Calculated properties

The (100) facet of monoclinic ordered YSc₁.₅Ga₀.₅N₃ (C2/m, No. 12) (13.7 Å slab) was studied in HSE06, where its E_surf equals 0.87 J/m^2.

Within HSE06, the (001) facet of monoclinic ZrNbO₄ (C2/m, No. 12) (6.4 Å slab) (remark: doubtful: it includes the strain energy of another functional's geometry) is found to have an E_surf of 1.06 J/m^2.